LAK on r²SCAN geometries run on amorphous InGaZnO4 of low density (5.53 g/cm³), Ga atom (bonded to 4 O; 3.78 Å from the defect) at an O vacancy holding two H (charge +2; as one H on metal and a hydroxyl; the missing O was bonded to 2 In and 1 Zn; nearest metals In at 2.1 Å, In at 2.1 Å, Zn at 2.6 Å, Zn at 3.6 Å and Zn at 3.6 Å) (remark: such values missed their lab check; a learned potential made the glass) finished: NQCC C_Q for Ga-71 = 19.9 MHz
r²SCAN on r²SCAN+rVV10 geometries run on unsupported 8-cation-layer ZrO₂ (100) slab cleaved from the tetragonal P42/nmc phase, indices for (a, b, c) = (3.6, 3.6, 5.2) Å, substitutional NH on O sites, 3 per 37 Å² on each side (remark: not checked against measurements; it may have no barrier to the lower form; only metastable) finished: specific surface energy (mean of both faces, relative to the crystal and free NH3 and H2O at 0 K) = 2.8 J m-2, E − E_ref (ref.: bulk monoclinic P21/c with isolated NH₃ and H₂O at 0 K) = 901.6 meV per cation
HSE06 run on Si₂N₂O (space group Cmc2₁, orthorhombic), Fe incorporated on the Si sublattice (Fe_Si), charge -2, spin 2, about C1 symmetry, nucleus: Si with 1 O at 1.65 Å and 3 N at 1.65 to 1.75 Å, 3.06 Å from the atom with the most spin (remark: the isotropic part lacks core polarization) finished: ²⁹Si HFC A_xx (principal value of smallest magnitude) = -1.47 MHz, middle principal silicon-29 HFC value by magnitude = -1.90 MHz, largest-magnitude principal value of the ²⁹Si hyperfine tensor = -3.29 MHz
r²SCAN on r²SCAN+rVV10 geometries run on hydroxylated monoclinic HfO₂ (1̄11) facet with 2.3 terminal OH and 2.3 μ-OH groups per nm², I atom (in HHfI2O; bonded to Hf, and to Hf of the surface; accepting an H bond from O) of the adsorbed product of the step O-HfI3* + H2O → O-HfI2(OH)* + HI (earlier: HfI4 binds at O-H and loses I as HI), areal coverage of 0.76 per square nanometer (remark: the product may have lower forms) finished: ground-state partial charge on I from Bader analysis = -0.61 e, final-state Bader charge of I, including the core-hole charge = 0.07 e, Bader electron gain ΔN of the adsorbate in response to core ionization (overestimates the transferred charge) = 0.23
ωB97M-V//ωB97X-D3(BJ) run on gas-phase ion-pair formation e⁻ + ZnEt(SH) → ZnEt⁺ + SH⁻ + e⁻ (remark: not checked against measurements) finished: 0 K thermochemical limit for the reaction = 8.38 eV
transition-state theory on CCSD(T)//PBE0-D3(BJ) run on gas-phase reaction GeCl3(NMe2) → GeHCl3 + MeN=CH2 (remark: not checked against measurements) finished: log10 of the high-pressure-limit rate constant in s⁻¹ at 200 °C = -21.5, log10 of the high-pressure-limit rate constant in s⁻¹ at 300 °C = -15.4, log10 of the high-pressure-limit rate constant in s⁻¹ at 400 °C = -11.1
RPBE on r²SCAN geometries run on TiN (space group Fm3̄m, cubic), Pt incorporated on the Ti sublattice (Pt_Ti) (remark: not checked against measurements) finished: heat of solution of platinum (references: bulk Pt and bulk Ti) = 6.99 eV
r²SCAN+rVV10 run on polar o-HfO₂ with 6.25% of the cations replaced by Al and 1.56% of the O sites left vacant as compensation, in-plane lattice fixed to the polar phase's (111) plane at +3% biaxial strain, most stable orientation of this phase, one Hf₃₀Al₂O₆₃ special quasirandom structure (remark: the best-oriented polar phase is strongly distorted) finished: volume per cation site = 33.66 Å³, mean of the two in-plane normal stresses (positive in tension) = 6.8 GPa
r²SCAN + Boltzmann transport run on single F atom adsorbed on the fcc Rh(100) surface in each periodic cell, surface cell area 116 Å² (remark: this method missed its lab check) finished: 1 − p, with p the Fuchs specularity parameter (0 for specular reflection) = 0.512, surface-scattering contribution to the resistivity–thickness product per surface, thick-film limit = 3.41 μΩ cm nm, diffuse-scattering cross-section of a single defect = 11.8 Å², Δ(ρt) relative to the clean surface, per defect per nm² = 0.79 μΩ cm nm
r²SCAN with a full core hole run on amorphous oxide with a metal composition of In:Ga:Zn = 1:3:2, O atom (neighbours Ga at 1.91 Å (which has 4 O), Ga at 1.95 Å (4 O), Zn at 2.01 Å (4 O), In at 2.29 Å (5 O); 2.62 Å from the defect) at an O vacancy (charge 0; the missing O was bonded to 2 In, 1 Ga and 1 Zn; nearest metals In at 1.4 Å, Ga at 1.6 Å, In at 2.5 Å, Zn at 2.6 Å and Ga at 3.7 Å), broadening of 1 eV, energy axis shifted so the ZnO peak matches experiment (remark: not checked against measurements; a learned potential made the glass) finished: maximum cross-section σ_max of the 1st of 2 O K-edge absorption peaks = 1.05 Mb, O K-edge absorption cross section at the 2nd of 2 peaks = 1.33 Mb
DD-r²SCAN run on Si, Be interstitial (Beᵢ), spin state with total moment 0 μB for defect charge +2 and 1 μB for defect charge +1 finished: mass-weighted atomic displacement between the relaxed +2 and +1 charge states = 3.80 amu^½ Å, maximum displacement of any atom between the q = +2 and q = +1 geometries = 1.18 angstrom
PBE0-D3(BJ)//ωB97X-D3(BJ) run on the gas-phase dissociative electron attachment e⁻ + SiCl2(NMe2)2 → SiCl2(NMe2) + NMe2⁻ (remark: not checked against measurements) finished: 0 K thermochemical limit for the reaction = 3.56 eV
r2SCAN run on Sr and Ge co-doped wurtzite GaN (8.33% and 8.33% of cation sites, respectively), cell and ions relaxed to zero stress, single Ga₄₀Sr₄Ge₄N₄₈ SQS cell (remark: not checked against measurements) finished: ε_⊥(0) relative to c at fixed strain = 10.53, ε_33^S (static) = 11.89
LAK on r²SCAN geometries run on amorphous oxide with a metal composition of In:Ga:Zn = 2:1:1, H on metal at interstitial H (charge -1) (remark: such values missed their lab check, which had only other elements; a learned potential made the glass; some sites include a lasting rearrangement of the glass; most sites probably have a lower form) finished: mean magnitude of the ²H quadrupolar coupling constant C_Q over 27 sites = 0.062 MHz, smallest absolute ²H quadrupole coupling constant C_Q among 27 sites = 0.032 MHz, highest absolute value of C_Q(²H) across 27 sites = 0.087 MHz, site-to-site variation in the absolute ²H quadrupole coupling constant C_Q (1σ, 27 sites) = 0.016 MHz, size of the quadrupole coupling C_Q of ²H (mean over the 3 sites where it's bonded to 1 In) = 0.058 MHz, size of the quadrupole coupling C_Q of ²H (mean over the 5 sites where it's bonded to 2 In) = 0.064 MHz
rev-vdW-DF2//r²SCAN+rVV10 run on bare α-quartz SiO2(0001), closed by siloxane bridges, reaction Hf(NEtMe)4 → Hf(NEtMe)3* + NEtMe* (dissociative adsorption), 1.44 nm² surface cell (remark: r2SCAN+rVV10 missed its lab check on barriers; may be largely strain) finished: E_a from the adsorbed state = 3.10 eV, energy of the transition state above the separated reactants = 2.43 eV, activation energy for the back reaction = 0.03 eV, overall reaction barrier, maximum energy rise from any state to a subsequent state = 3.10 eV
r²SCAN-D4//PBE0-D3(BJ) run on the gas-phase reaction Si(nPr)Cl3 + HF → SiFCl3 + C3H8 (remark: not checked against measurements; the barrier from the reactants' complex may be much higher) finished: one-step activation enthalpy at 298 K relative to the separated reactants = 149.4 kJ mol⁻¹
HSE06 at r²SCAN's lattice run on wurtzite BeO (space group P63mc), interstitial H, charge -1, C3v symmetry, local vibrational mode: the 2nd highest of 2 finished: harmonic frequency = 1675 cm-1
rev-vdW-DF2//r²SCAN+rVV10 run on clean In₂O₃(111), bixbyite (D5_3) structure, reaction InCl3(THF)* + THF(g) → InCl3(THF)2* at a top In atom (originally bonded to 5 O), 1.78 nm² surface cell (remark: not checked against measurements; a state may be metastable) finished: reaction energy of the ligand's uptake = -0.40 eV
PBEsol run on interstitial H in a stack of amorphous HfO2 and amorphous SiO2 between TiN(001) electrodes with 1.7 more O per nm², 1.0 Å from the electrode's outer plane at interface 1 (with the amorphous HfO2), 8.6×10¹³ per cm² (remark: one site in one model; only its sign was checked against measurements) finished: change in electron barrier height, ΔΦ_B,n (positive = higher EWF) = -0.06 eV
B3LYP-D4/C-PCM with 12 explicit outer waters run on aqueous [ZrCl(OH)4(H2O)]⁻, octahedral, singlet (remark: a species may have a lower form) finished: average zirconium–chlorine bond length = 2.732 angstrom, mean Zr–O(hydroxo) distance = 2.044 angstrom, average Zr–O distance to the coordinated water molecules = 2.342 angstrom, number of solute–H···OH₂ hydrogen bonds to the outer waters = 5, number of hydrogen bonds accepted from outer-sphere water molecules = 8
r²SCAN+rVV10 run on (Y_Hf, V_O) defect pair at the 180° domain wall parallel to (100) in the polar orthorhombic Pca2₁ phase of Hf₀.₅Zr₀.₅O₂, tetragonal pattern maintained, in-register polar layers, cation planes alternating along the c axis, defect charge +1, sites (0, 0, 0) and (0.25, -0.25, -0.25) in nonpolar parent coordinates, O site with CN = 3, DW area per defect 51 Å² (remark: not checked against measurements; the wall slides freely from some places; the fixed cell favours places midway through a step; the wall is held partway through a step, so it depends on the defects' spacing; uncorrected for its images' field, which can attract the wall) finished: trapping energy of the defect at the domain wall, positive if attractive = 0.648 eV
HSE06-D3(BJ)//r²SCAN+rVV10 run on (010) YF₃ surface, reaction Y* + F* + Hhfac(g) → Y(hfac)* + HF(g) at a top Y atom (originally bonded to 8 F), 1.66 nm² surface cell (remark: not checked against measurements) finished: reaction energy of the ligand's uptake = -0.22 eV
ωB97M-V/SMD//B3LYP-D4 run on intermediate in the aqueous cleavage of the Ge-O bond of GeH3-OH by HF2⁻, 3 further explicit waters, etchant at 1 mol/L, associative path; at this point: adduct finished: WBI(Ge–O_leaving) = 0.26, net atomic charge of the germanium centre from intrinsic atomic orbitals = 0.85 e, q_IAO(leaving O) = -0.77 e, Wiberg index of the Ge–F bond just formed = 0.46
r²SCAN+rVV10//rev-vdW-DF2 run on CH₃C(CH)N* + O* → CH₂C(CH)N* + OH* step on the (111) surface of Mo (remark: the same calculation in rev-vdW-DF2 missed its lab check) finished: transition-state energy relative to the separately adsorbed reactants = 1.14 eV